Simulation summary

compound, system, theory, remark, BDE(0 K) [eV]
vapor-phase MgH(NiPr2) splitting into neutral MgH and NiPr2 fragments, -, B2GP-PLYP-D3(BJ)//ωB97X-D3(BJ), not checked against measurements, 3.12
the gas-phase dissociation Hf(GeH3)Cl3 → HfCl3 + GeH3, -, CCSD(T)//ωB97X-D3(BJ), not checked against measurements, 2.66
vapor-phase MoF5(NiPr2) splitting into neutral MoF5 and NiPr2 fragments, -, ωB97M-V//ωB97X-D3(BJ), not checked against measurements, 1.80
the gas-phase dissociation Cu(acac)(py) → Cu(acac) + pyridine, "acac: acetylacetonato, py: pyridine", PBE0-D3(BJ)//ωB97X-D3(BJ), not checked against measurements, 1.36
gas-phase dissociation V(O)Et3 → V(O)Et2 + C2H5, -, ωB97M-V//ωB97X-D3(BJ), not checked against measurements, 1.93
gas-phase dissociation SbCl3(SMe2) → SbCl3 + Me2S, -, B2GP-PLYP-D3(BJ)//ωB97X-D3(BJ), not checked against measurements, 0.46
NbCl4(NH3) + Cl channel of gas-phase NbCl5(NH3) dissociation, -, CCSD(T)//ωB97X-D3(BJ), not checked against measurements, 2.98
gas-phase dissociation TeMe(OSiMe3) → Te(OSiMe3) + CH3, -, B2GP-PLYP-D3(BJ)//ωB97X-D3(BJ), not checked against measurements, 2.17
the gas-phase dissociation La(NH2)(NMe2)2 → La(NMe2)2 + NH2, -, B2GP-PLYP-D3(BJ)//ωB97X-D3(BJ), not checked against measurements, 3.93
gas-phase dissociation Sc(NMe2)2(OH) → Sc(NMe2)2 + OH, -, B2GP-PLYP-D3(BJ)//ωB97X-D3(BJ), not checked against measurements, 5.59
the gas-phase dissociation ZnEt2(OH2) → ZnEt2 + H2O, -, CCSD(T)//ωB97X-D3(BJ), not checked against measurements, 0.24
gas-phase dissociation Sc(allyl)3 → Sc(allyl)2 + allyl, -, B2GP-PLYP-D3(BJ)//ωB97X-D3(BJ), not checked against measurements, 3.17
gas-phase dissociation CoCp(CO)(thf) → CoCp(thf) + CO, thf: tetrahydrofuran, B2GP-PLYP-D3(BJ)//ωB97X-D3(BJ), not checked against measurements; a ground state's spin is unsure; spin-contaminated, 0.74
gas-phase dissociation Hf(NMe2)3(OSiH3) → Hf(NMe2)2(OSiH3) + NMe2, -, B2GP-PLYP-D3(BJ)//ωB97X-D3(BJ), not checked against measurements, 4.19
the gas-phase dissociation SbH(iPr)2 → SbH(iPr) + iPr, -, B2GP-PLYP-D3(BJ)//ωB97X-D3(BJ), not checked against measurements, 2.15
gas-phase dissociation Zr(tBu)(OMe)3 → Zr(tBu)(OMe)2 + OCH3, -, PBE0-D3(BJ)//ωB97X-D3(BJ), not checked against measurements, 4.85